Simulation summary

compound & space group & method & result \\
\hline
Sc5Zr2TiN8 & R-3m & r2SCAN & shear modulus 176 GPa; Young's modulus 422 GPa \\
Au2CaSrNa & P42/mnm & r2SCAN & phonon-limited resistivity at 300 K along the best direction in r2SCAN 23.14 μΩ cm; ratio of the highest to the lowest resistivity by direction in r2SCAN 1.27; phonon-limited resistivity at 77 K by Ziman's formula in r2SCAN 5.81 μΩ cm; rise of the phonon-limited resistivity with temperature at 300 K in r2SCAN 0.343 % per K; Drude lifetime of the electrons at 300 K in r2SCAN 19.5 fs; plasma energy in r2SCAN 3.06 eV \\